Computed values

Ni7Zn3 (space group C2/m), (010) surface, 3.6 Å film / r2SCAN meta-GGA (remark: doubtful) / net magnetization: 0.38 μ_B/atom
ScMnSi (space group P4/nmm), (100) surface, 5.6 Å film / DFT (PBEsol) / net magnetization: 0.57 μ_B/atom
Fe2CoPd3 (space group P4/mmm), (110) surface, 7.5 Å film / DFT (PBEsol) / net magnetization: 1.51 μ_B/atom
FrCrSe2 (space group R3m) / HSE12s / net magnetization: 0.75 μ_B/atom
ScHfCo2 (space group P4/mmm), (110) surface, t_film = 4.4 Å / HISS / net magnetization: 0.34 μ_B/atom
FeCo4Ni3 (space group R3m), (11-20) surface, t_film = 3.7 Å / DFT (PBEsol) / net magnetization: 1.54 μ_B/atom
LaMnSbO6 (space group P312) / HSE06 hybrid DFT / net magnetization: 0.33 μ_B/atom
Mn2Fe4Ni (space group R-3m), (0001) surface, 13.9 Å film / DFT (PBEsol) / net magnetization: 0.66 μ_B/atom